First-principles data

crystal, system, theory, remark, result
"hydroxylated monoclinic HfO2(-111), with 2.3 terminal OH and 2.3 bridging OH per nm²", "band of the wag of CH2 bonded to two C (one mode per cell) at the reacting site after the step O-H* + Si(nPr)Cl3 → O-Si(nPr)Cl2* + HCl, 1.3 nm² cell", r2SCAN+rVV10, not checked against measurements; the product may have lower forms, out-of-plane IR intensity per cell 1.8 km/mol
"hydroxylated α-cristobalite SiO2(101) (single silanols, 4.9 OH/nm²)", "C atom (in C4H13N2O3Si; bonded to 2 H, N and O) of the adsorbed product of the step O-SiH(NMe2)2* + O3 → O-SiH(NMe2)(NMeCH2-OOOH)* (earlier: SiH(NMe2)3 binds at O-H and loses NMe2 as HNMe2), coverage 0.61 per nm²", PBEsol ΔSCF on r2SCAN+rVV10 geometries, "its lab check passed, but had no case like this; the product may have lower forms", "C 1s core-level binding energy (CLBE, from the surface's pre-adsorption vacuum level, aligned to one measured peak) 292.85 eV"